Simulation summary

monoclinic ZrO₂ [P2₁/c], pair made of substitutional Si on the Zr site and the F interstitial, ground-state structure at each charge state q; r²SCAN (remark: not checked against measurements); relaxation volume in charge state -1 with the Fermi level at the valence band maximum: 18.2 Å^3; relaxation volume of the defect with charge -1, electron chemical potential at the CBM: 18.1 Å^3; dE_f/dε_∥ ((001) biaxial strain, tension positive, charge state -1, EF = E_VBM): -131 meV/%; strain derivative of the defect formation energy under uniaxial tension along [100], charge state -1, Fermi level at the VBM: -131 meV/%
surface-bound SiF₃ on IrSi (011) in the b < a < c axis setting, Si-terminated; rev-vdW-DF2; net Bader charge of the adsorbate: 0.23 e; Δφ on adsorption at 1.57 nm² per adsorbate: 0.43 eV; top harmonic vibrational frequency of the adsorbed species: 850 cm-1